Q: What does rVV10 give for P_{Se} in Ta₃ReS₆Se₂ (Cm) (1 in 4)?
A: The energy of substitution is 1.25 eV.